First-principles data

- La2Co4Sb3As (No. 38): r²SCAN (remark: without LO-TO splitting) highest optical phonon frequency at Γ 261 cm-1
- ordered Sn0.25Si0.75 (No. 44): GGA-PBEsol (remark: without LO-TO splitting) highest optical phonon frequency at Γ 461 cm-1
- GaAl2P2As (No. 156), uniaxial strain ε = +2% along [11-20]: r²SCAN (remark: without LO-TO splitting) highest optical phonon frequency at Γ 439 cm-1
- VGeP (No. 107): LDA (remark: without LO-TO splitting) highest optical phonon frequency at Γ 331 cm-1
- TiIrRhAl6 (No. 99): PET-OMat-S (machine-learned potential) (remark: without LO-TO splitting) highest optical phonon frequency at Γ 397 cm-1
- LaScIn2N4 (No. 65): PET-OMat-S (machine-learned potential) (remark: without LO-TO splitting) highest optical phonon frequency at Γ 579 cm-1
- Ta6AgPd3 (No. 38): r²SCAN (remark: without LO-TO splitting) highest optical phonon frequency at Γ 187 cm-1
- InAlPBi (No. 115): LDA (remark: without LO-TO splitting) highest optical phonon frequency at Γ 360 cm-1
- CuC2NH2Br (P-1), +1.2% biaxial strain in the (010) plane: r2SCAN+D3(BJ) (remark: without LO-TO splitting) highest optical phonon frequency at Γ 3191 cm-1
- α-ZnP2 (No. 96), uniaxial strain ε = -1.5% along [001]: r²SCAN (remark: without LO-TO splitting) highest optical phonon frequency at Γ 484 cm-1
- ordered PtSi0.75Ge0.25 (No. 6): HSE (remark: without LO-TO splitting) highest optical phonon frequency at Γ 406 cm-1
- NaZr2BiTe2 (No. 166): r²SCAN (remark: without LO-TO splitting) highest optical phonon frequency at Γ 191 cm-1
- InSnTe3 (No. 162): r2SCAN+D3(BJ) (remark: without LO-TO splitting) highest optical phonon frequency at Γ 206 cm-1
- AuCu3Zn4 (No. 123), sheared by +1.5% between the [100] and [001] axes: PET-OMat-S (machine-learned potential) (remark: without LO-TO splitting) highest optical phonon frequency at Γ 200 cm-1
- Ru2Pt (No. 71): r²SCAN (remark: without LO-TO splitting) highest optical phonon frequency at Γ 208 cm-1
- half-Heusler TiNiGe (No. 216): PET-OMAD-S (machine-learned potential) (remark: without LO-TO splitting) highest optical phonon frequency at Γ 286 cm-1